DFT results

| Compound | Symmetry | Case | Method | Remark | Result |
|---|---|---|---|---|---|
| zinc-blende aluminum phosphide | F4̄3m | - | DFT (PBE) | - | hole mass (harmonic mean over directions) 0.345 m_e |
| ordered Ge₀.₅Sn₀.₅O | P4mm | - | DFT (LDA) | - | hole mass (harmonic mean over directions) 1.072 m_e |
| B₂NAs | Pmm2 | - | rev-vdW-DF2 | doubtful | hole mass (harmonic mean over directions) 0.409 m_e |
| NbOBrI | - | 2D form | DFT (PBEsol) | doubtful | hole mass (harmonic mean over directions) 3.556 m_e |
| gallium aluminum arsenide Ga₄Al₃As₇ | Cm | ordered, space group Cm, 48% unlike pairs | DFT (PBE) | - | hole mass (harmonic mean over directions) 0.126 m_e |
| AlGa₂BAs₄ | Pm | under uniaxial strain of +0.75% in the [100] direction | MS2 | - | hole mass (harmonic mean over directions) 0.171 m_e |
| cubic perovskite cesium thallium trichloride | Fm3̄m | - | DFT (LDA) | - | hole mass (harmonic mean over directions) 0.484 m_e |
| ordered PbHf₀.₅Zr₀.₅O₃ | R3m | - | RPBE | doubtful | hole mass (harmonic mean over directions) 0.937 m_e |
| ordered NaBeAs₀.₅Sb₀.₅ | P6̄m2 | - | DFT (LDA) | doubtful | hole mass (harmonic mean over directions) 0.336 m_e; shear modulus (Hill average) 34.57 GPa; Young's modulus (Hill average) 83.64 GPa; elastic constant C11 153.0 GPa; elastic constant C12 40.34 GPa; elastic constant C13 16.03 GPa |
| wurtzite magnesium telluride | - | under biaxial strain of -0.5% in the (0001) plane | DFT (PBEsol) | - | hole mass (harmonic mean over directions) 0.439 m_e |
| InGaAl2N4 | P-42m | -1.6% uniaxial strain along [001] | DFT (PBEsol) | - | hole mass (harmonic mean over directions) 0.486 m_e; energy relative to the unstrained cell 1.320 meV/atom; uniaxial stress, positive in tension -2.121 GPa |
| barium lanthanum protactinium oxide Ba₂LaPaO₆ | Fm3̄m | - | DFT (PBEsol) | - | hole mass (harmonic mean over directions) 0.806 m_e |
| sodium tantalum niobium oxide Na₃TaNb₂O₉ | Amm2 | - | DFT (PBEsol) | doubtful | hole mass (harmonic mean over directions) 1.639 m_e |
| silver palladium bromide Ag₂PdBr₄ | P4/mmm | fixed K₂PdBr₄ cell | DFT (PBE) | doubtful | hole mass (harmonic mean over directions) 2.691 m_e |
| TiCuLi₂NaSe₄ | P4̄2m | - | rVV10 | doubtful | hole mass (harmonic mean over directions) 1.450 m_e |
| tin dioxide (SnO₂) | C2/c | - | GLLB-SC | doubtful | hole mass (harmonic mean over directions) 2.218 m_e |
| ordered GeS₀.₅Se₀.₅ | Pmn2₁ | - | rev-vdW-DF2 | - | hole mass (harmonic mean over directions) 0.319 m_e |
| bismuth sulfide (Bi₂S₃) | - | 2D form | WC | - | hole mass (harmonic mean over directions) 0.923 m_e |
| SnPtS4 | P2/m | - | TASK | - | hole mass (harmonic mean over directions) 0.584 m_e |
| strontium hafnium titanium oxide Sr₃HfTi₂O₉ | P4/mmm | - | DFT (PBE) | doubtful | hole mass (harmonic mean over directions) 1.882 m_e |
| ordered Sr₀.₅Ba₀.₅TiO₃ | P4/mmm | under biaxial strain of -1% in the (001) plane | DFT (PBEsol) | doubtful | hole mass (harmonic mean over directions) 1.123 m_e |
| ordered W₀.₇₅Mo₀.₂₅SSe | Pm | under uniaxial strain of -1.5% in the [010] direction | GFN1-xTB (tight binding) | - | hole mass (harmonic mean over directions) 0.802 m_e; energy relative to the unstrained cell 2.336 meV/atom; uniaxial stress, positive in tension -2.804 GPa |
| ordered Sc₀.₈In₀.₂N | R3̄m | - | DFT (PBEsol) | - | hole mass (harmonic mean over directions) 0.382 m_e |
| yttrium scandium gallium nitride YSc₄GaN₆ | Cm | - | DFT (r2SCAN) | - | hole mass (harmonic mean over directions) 0.645 m_e |
| ordered Ga₀.₇₅Al₀.₂₅P₀.₈₇₅As₀.₁₂₅ | P3m1 | under biaxial strain of +2.25% in the (0001) plane | WC | - | hole mass (harmonic mean over directions) 0.296 m_e |
| lanthanum lutetium oxide (LaLuO₃) | P3̄m1 | - | mBJ | - | hole mass (harmonic mean over directions) 9.257 m_e |
| nitratine (sodium nitrate) | R3̄c | P = 2 GPa | DFT (PBEsol) | doubtful | hole mass (harmonic mean over directions) 6.520 m_e |
| CdZn5Se3Te3 | P3m1 | - | r2SCAN+rVV10 | - | hole mass (harmonic mean over directions) 0.333 m_e |
| ordered Hg₀.₂₅Zn₀.₇₅S | Cm | - | mBJ | - | hole mass (harmonic mean over directions) 0.687 m_e |
| strontium lead titanium oxide SrPbTi₂O₆ | P4/mmm | under biaxial strain of +1.5% in the (001) plane | mBJ | doubtful | hole mass (harmonic mean over directions) 1.891 m_e |
| ordered Cd₀.₅Zn₀.₅S | P4̄m2 | under uniaxial strain of +2% in the [110] direction | DFT (LDA) | - | hole mass (harmonic mean over directions) 0.299 m_e; energy relative to the unstrained cell 1.048 meV/atom; uniaxial stress, positive in tension 0.875 GPa |
| GeSi2N4 | P21/m | +3% shear strain between [010] and [100] | GFN1-xTB (tight binding) | - | hole mass (harmonic mean over directions) 2.085 m_e; energy relative to the unstrained cell 1.941 meV/atom; shear stress 1.752 GPa |